DFT results

| Crystal | Space group | Case | Functional | Formation energy [eV per atom] |
|---|---|---|---|---|
| RhSrN | P4_2/mmc, tetragonal | - | r2SCAN+rVV10 | -0.68 |
| Mn3UB2 | P6/mmm, hexagonal | - | r2SCAN | -0.30 |
| C15 Ir2Np | - | - | r2SCAN | -0.72 |
| LiGeBr3 | R-3 | - | r2SCAN+rVV10 | -1.00 |
| Ir3ZrB2 | P6/mmm, hexagonal | - | r2SCAN | -0.65 |
| SnMgLi2Te4 | Pmn2_1, orthorhombic | - | r2SCAN+rVV10 | -0.76 |
| NbNaO2F2 | Pc, monoclinic | treated as non-magnetic | r2SCAN+rVV10 | -3.08 |
| Al4ZrCa | R-3m, rhombohedral | - | r2SCAN | -0.45 |
| RuCaAsF | P4/nmm, tetragonal | - | r2SCAN | -2.07 |
| LiTlO2 | Fd-3m | - | r2SCAN | -1.23 |
| KICl2 | R-3m, rhombohedral | - | r2SCAN | -1.23 |
| WTiBaO6 | P312, trigonal | - | HSE06 | -2.83 |
| AuMgAs | P4/nmm, tetragonal | - | r2SCAN | -0.30 |
| GaAsP2O8 | P1, triclinic | - | r2SCAN | -2.06 |
| La2Cu | I4/mmm | - | r2SCAN | -0.06 |
| Li2CeBr6 | C2/m | - | r2SCAN+rVV10 | -1.73 |